{"formula": "ordered Hg0.5Zn0.5Te", "sg": "P3m1", "xc": "PET-OMat-S (machine-learned potential)", "remark": "without LO-TO splitting", "top optical phonon [cm⁻¹]": 161}
{"formula": "FePt5", "sg": "P-3m1", "xc": "EAM (force field)", "remark": "without LO-TO splitting", "top optical phonon [cm⁻¹]": 237}
{"formula": "GaSe", "sg": "P63/mmc", "case": "+1% biaxial strain in the (11-20) plane", "xc": "DFT (LDA)", "density of states within about 0.2 eV of the Fermi level [states/eV per atom]": 0.278, "energy relative to the unstrained cell [meV/atom]": 1.645, "mean in-plane stress, positive in tension [GPa]": 1.510}
{"formula": "HfNbTi2O8", "sg": "C2/m", "xc": "DFT-PBEsol", "density [g/cm³]": 6.114, "mean distance to the nearest neighbour [Å]": 1.990, "lattice constant a [Å]": 9.404, "lattice constant b [Å]": 6.103, "lattice constant c [Å]": 4.686, "β of the conventional cell [°]": 90.27}
{"formula": "AlB7N8", "sg": "Fmm2", "case": "under 2 GPa pressure", "xc": "PBE+D3(BJ)", "hole mass (harmonic mean over directions) [m_e]": 1.295}
{"formula": "MgW", "sg": "Cmmm", "case": "(001) biaxial strain, ε = +0.75%", "xc": "PET-OMAD-S (machine-learned potential)", "lowest optical phonon at the zone centre (negative if imaginary) [cm⁻¹]": 101.2}
{"formula": "PbCaHfSnO6", "sg": "F-43m", "xc": "DFT-PBEsol", "volume [Å³ per atom]": 13.4}
{"formula": "pyrargyrite Ag3SbS3", "case": "(0001) biaxial strain, ε = -1.6%", "xc": "PW91", "calculated smallest direct gap [eV]": 0.945}
{"formula": "ordered Ta0.5Nb0.5N", "sg": "P-6", "xc": "RPBE", "remark": "doubtful: it includes the strain energy of another functional's geometry", "energy of formation [eV per atom]": -1.01}
{"formula": "MnFe2", "sg": "Cmme", "case": "(100) biaxial strain, ε = +1.6%", "xc": "DFT-PBEsol", "density of states within about 0.2 eV of the Fermi level [states/eV per atom]": 1.259, "spin polarisation near the Fermi level [%]": 47.65, "largest spin moment on one atom [μB]": 2.188, "energy relative to the unstrained cell [meV/atom]": 4.429, "mean in-plane stress, positive in tension [GPa]": 4.367}
{"formula": "GeSbCl", "sg": "P3m1", "xc": "DFT-HSE06", "calculated band gap [eV]": 0.00}
{"formula": "MgZn5O6", "sg": "P3m1", "case": "+1.5% axial strain in the [1-100] direction", "xc": "rigid-ion Morse (force field)", "energy relative to the unstrained cell [meV/atom]": 0.819, "uniaxial stress, positive in tension [GPa]": 1.518}
{"formula": "Li2CoMn3O8", "sg": "R-3m", "case": "+3% axial strain in the [11-20] direction", "xc": "DFT-PBE", "largest spin moment on one atom [μB]": 2.265, "energy relative to the unstrained cell [meV/atom]": 5.136, "uniaxial stress, positive in tension [GPa]": 5.690}
{"formula": "ZnWO4", "sg": "P2/c", "case": "+3% shear strain between [100] and [010]", "xc": "DFT-PBE", "mean distance to the nearest neighbour [Å]": 1.889, "shortest distance from Zn to its first shell of neighbours [Å]": 2.054, "longest distance from Zn to its first shell of neighbours [Å]": 2.336}
{"formula": "Ti4CoNi3Si4", "sg": "Pm", "case": "(001) biaxial strain, ε = +2%", "xc": "SCAN", "calculated band gap [eV]": 0.00}
{"formula": "Ca2ScNbO6", "sg": "Pmm2", "xc": "DFT (LDA)", "calculated band gap [eV]": 2.38}